{"formula": "Sc3O", "sg": "No. 167", "case": "(10-10) surface plane, 6.4 Å film", "xc": "HSE06", "WF [eV]": 3.12}
{"formula": "Zr4N3", "sg": "No. 139", "case": "(100) surface plane, 11.4 Å film", "xc": "r2SCAN", "WF [eV]": 2.68}